Ca2AlTaO6 [P4/mmm] by PBE => electron band mass 0.42 m_e
gamma-copper iodide [F-43m] by PBE+U => electron band mass 0.19 m_e; vs measured: electron mass 0.33 m_e (weighted average over directions)
m-zirconium dioxide, under +3.6% shear between [010] and [001] by PBE (remark: doubtful: the differences between the cells may be largely numerical noise or rounding) => electron band mass 1.72 m_e
cubic cesium antimonide, -2.4% [110] uniaxial strain by PBE => electron band mass 0.23 m_e
ordered ZnS0.5Se0.5 [P-4m2], +1.5% (001) biaxial strain, out-of-plane dimension fixed by GLLB-SC => electron band mass 0.15 m_e
Ag1 Bi1 Br5 Cs2 I1 [I4mm] by PBE => electron band mass 0.27 m_e
In3 N4 Y1 [C2/m] by PBE => electron band mass 0.08 m_e
Rh2O3 [R-3c] by PBE => electron band mass 2.54 m_e
tetragonal germania, +1% [001] uniaxial strain by PBE => electron band mass 0.17 m_e
HfZrF8 [C222] by LDA (remark: doubtful) => electron band mass 4.01 m_e
gallium selenide (GaSe), ultrathin sheet, lattice fixed to that of GaTe by GLLB-SC => electron band mass 0.23 m_e
InGaAl2N4 [P-42m], +1.6% uniaxial strain along [001] by LDA => electron band mass 0.21 m_e
Cl1 In2 P1 [P-6m2] by r²SCAN => electron band mass 0.88 m_e
Be1 Cd4 Te8 Zn3 [Pm], +2% (100) biaxial strain, out-of-plane dimension fixed by LDA => electron band mass 0.08 m_e
B2 N1 P1 [P-6m2] by rev-vdW-DF2 => electron band mass 0.12 m_e
ordered MoS0.25Se1.75 [Cm], under biaxial strain of +0.8% in the (100) plane by GFN1-xTB (tight binding) (remark: doubtful: it relaxed to a cell whose proportions differ from the given one's by over 8%) => electron band mass 0.98 m_e